Simulation summary

| Formula | Symmetry | System | Theory | Remark | Result |
|---|---|---|---|---|---|
| N6Ta5W3 | C2/m | - | DFT-HSE06 | - | volume 11.3 Å³ per atom |
| CoCu3 | Cmcm | spins parallel | HISS | - | density of states within about 0.4 eV of the Fermi level 0.259 states/eV per atom; spin polarisation near the Fermi level -8.27 %; largest spin moment on one atom 1.981 μB |
| VS | Fm-3m | - | optPBE-vdW | not the ground state | net moment 1.41 μB per atom |
| FeIr2Zn | P4/mmm | (001) plane strained biaxially by +1% | r2SCAN+SOC | - | density of states within about 0.4 eV of the Fermi level 0.682 states/eV per atom; largest spin moment on one atom 2.982 μB; largest orbital moment on one atom, in size 0.091 μB |
| CoMnSi | I4mm | lattice fixed to that of MnCoGe | DFT-PBEsol | - | net moment 0.95 μB per atom |
| AlBCu4Ga2S8 | C2 | (001) plane strained biaxially by -0.5% | DFT-HSE06 | - | computed smallest direct gap 2.826 eV |
| BaFeO6Se | C2 | AFM ↑↓↑↓ | DFT-r2SCAN | - | largest spin moment on one atom 1.765 μB; energy relative to the parallel start 7.657 meV per Fe atom |
| PPt2 | P4/mmm | - | DFT (LDA) | - | volume 15.4 Å³ per atom |